First-principles data

Q: What does HSE06 give for Ca8ClP5 (I-4)?
A: The computed band gap is 2.38 eV.

Task: estimate the GW (G0W0@r2SCAN) result for ZnAl4O7 (C2/c).
Answer: computed min. direct gap 7.24 eV, QP weight at the VBM 0.80, Z factor at the conduction band edge 0.86, computed band gap with SOC 7.24 eV and computed smallest direct gap including spin–orbit coupling (SOC) 7.24 eV

Q: What does r²SCAN give for Fe2PS3 (Pm)?
A: The iron 3d occupation number per atom is 6.9, the occupied Fe 3d band centre relative to EF is -1.84 eV, the phosphorus 3p occupation number per atom is 3.4, the occupied P 3p band centre relative to EF is -4.02 eV, the sulfur 3p occupation number per atom is 4.3 and the occupied S 3p band centre relative to EF is -4.78 eV.

Task: estimate the r2SCAN+rVV10 result for BiCe3Rb4Te8 (R-3m).
Answer: Ce spin moment magnitude (with SOC) 1.03 μB and net spin magnetisation including spin-orbit coupling 2.98 μB per formula unit

Q: What does r²SCAN give for Ir2Y (P6_3/mmc)?
A: The wavelength of the reflectance dip is 720 nm and the reflectivity at the dip wavelength is 58 %.

Task: estimate the r²SCAN result for Al4CaCu9 (I4/mcm).
Answer: absorptive part of the interband relative permittivity at 0.5 eV 149, absorptive part of the interband relative permittivity at 0.75 eV 76, absorptive part of the interband relative permittivity at 1 eV 41, absorptive part of the interband relative permittivity at 1.25 eV 21, absorptive part of the interband relative permittivity at 1.5 eV 13 and absorptive part of the interband relative permittivity at 2 eV 11

Q: What does r2SCAN+rVV10 shifted to the HSE06 gap give for RbTl2IF2 (P21/m)?
A: The long-wavelength index of refraction is 2.04, the electronic dielectric constant is 4.15, the n at 589 nm is 2.13, the long-wavelength birefringence is 0.120, the birefringence (λ = 589 nm) is 0.158 and the Abbe's number is 14.

Task: estimate the r²SCAN result for Co2Ge2Tm (I4/mmm).
Answer: principal component of the electric field gradient at the cobalt site -3.14 ×10²¹ V/m², ηQ(Co) 0.00, Co quadrupolar coupling constant CQ (absolute value) 31.9 MHz, highest Co NQR frequency 6.84 MHz, principal component of the electric field gradient at the germanium site 6.34 ×10²¹ V/m² and ηQ(Ge) 0.00

Task: estimate the r²SCAN result for LiSr2TcH6 (P-3m1).
Answer: C11 109 GPa, C12 27.2 GPa, C13 -0.1 GPa, C33 80.6 GPa, C44 8.4 GPa and C14 2.4 GPa

Task: estimate the r²SCAN result for HfRh2Sc (P4/mmm).
Answer: volume-normalized absorption cross section of a small nanosphere in water (400–700 nm) 19 μm²/μm³ and volume-normalized absorption cross section of a small nanosphere in water (700–1350 nm) 7.8 μm²/μm³

Task: estimate the r2SCAN+U result for CaF12Rb2V3 (R-3m).
Answer: distance between the nearest vanadium and fluorine atoms 1.96 Å, distance between the nearest calcium and fluorine atoms 2.27 Å and distance between the nearest rubidium and fluorine atoms 2.97 Å

Task: estimate the r2SCAN with spin–orbit coupling result for Mn2Rh (Cmcm).
Answer: orbital moment μL of Rh for spins parallel to the c axis 0.009 μB and m_orb(Rh) for M ∥ b -0.005 μB